When the (40$\bar{1}$) surface of La$_{3}$Mg$_{7}$Ir$_{4}$ in C2/m is calculated with r2SCAN, the surface energy is 1.00 J/m². We ran r2SCAN+rVV10 on the (10$\bar{1}$3) surface of Ge$_{2}$Te$_{3}$ in P$\bar{3}$1m and found that its work function is 4.88 eV. We ran Boltzmann equation in r2SCAN on CaBi$_{4}$O$_{9}$ in P2/c and found that its share of the lattice thermal conductivity that is tunnelling between modes at 300 K by the Boltzmann equation in r2SCAN is 29.16 %, its ratio of the best direction's lattice thermal conductivity to the worst's at 300 K by the Boltzmann equation in r2SCAN is 1.35, its lattice thermal conductivity in its worst direction at 300 K by the Boltzmann equation in r2SCAN is 1.38 W/(m K), its mean width of the phonons, as a share of their frequency, at 300 K by the Boltzmann equation in r2SCAN is 4.33 % and its mean lattice thermal conductivity at 300 K by the Boltzmann equation in r2SCAN is 1.56 W/(m K). We ran the Boltzmann equation for a metal (on r2SCAN's electron-phonon coupling, with PBEsol's spin-orbit correction) on Sc$_{2}$Mg$_{3}$Os in P4/mmm and found that its mean free path of electrons at 300 K in r2SCAN, with any correction for spin-orbit coupling is 16.5 nm, its phonon-limited resistivity at 300 K is 10.24 μΩ cm, its resistivity at 300 K of a square wire 8 nm wide in r2SCAN, with any correction for spin-orbit coupling is 19.8 μΩ cm, its Drude lifetime of the electrons at 300 K in r2SCAN, with any correction for spin-orbit coupling is 21.2 fs, its ratio of the highest to the lowest resistivity by direction in r2SCAN, with any correction for spin-orbit coupling is 1.30 and its phonon-limited resistivity at 300 K along the best direction in r2SCAN, with any correction for spin-orbit coupling is 8.66 μΩ cm.